## hexagonal ZrNbVN3 (zirconium niobium vanadium nitride) (P6322)
MS-B86bl results
heat of formation: -0.96 eV per atom

## InGa3Al3As7 (R3m)
DFT (LDA) results
remark: doubtful: it includes the strain energy of another functional's geometry
heat of formation: -0.37 eV per atom

## monoclinic ordered In0.25Al0.75P0.5Sb0.5 (Cm)
BEEF-vdW results
heat of formation: -0.29 eV per atom

## cubic Ca2YAuO6 (calcium yttrium gold oxide) (Fm-3m)
RPA@r2SCAN results
heat of formation: -2.08 eV per atom

## rhombohedral LiRhSe2 (lithium rhodium selenide) (R-3m)
DFT-PBEsol results
heat of formation: -0.68 eV per atom

## orthorhombic TaRuN2 (tantalum ruthenium nitride) (Pmma)
optB86b-vdW results
heat of formation: -0.47 eV per atom

## LaScNi2Al2 (P-3m1)
MACE-MPA-0 (machine-learned potential) results
heat of formation: -0.54 eV per atom

## monoclinic Ba2SrTl3S3Cl3 (Cm)
optPBE-vdW results
heat of formation: -1.79 eV per atom

## monoclinic Ag2CdSiSSe3 (Cm)
hybrid DFT (HSE06) results
remark: doubtful: it includes the strain energy of another functional's geometry
heat of formation: -0.49 eV per atom

## Ba3La4Se9 (R3)
DFT (r2SCAN) results
heat of formation: -2.29 eV per atom

## monoclinic Na2YBiO4 (sodium yttrium bismuth oxide) (P2/m)
rev-vdW-DF2 results
heat of formation: -2.25 eV per atom

## cubic BaSrZn intermetallic (F-43m)
rSCAN results
heat of formation: -0.01 eV per atom

## tetragonal TiNiCu intermetallic (I4mm)
DFT (LDA) results
remark: doubtful: it includes the strain energy of another functional's geometry
heat of formation: -0.33 eV per atom

## ZnBiBr (Cmcm)
rVV10 results
heat of formation: -0.46 eV per atom

## IrAsSe (P213)
DFT (LDA) results
remark: doubtful: it includes the strain energy of another functional's geometry
heat of formation: -0.55 eV per atom

## MgScSn2 (P4/mmm)
AM05 results
heat of formation: -0.44 eV per atom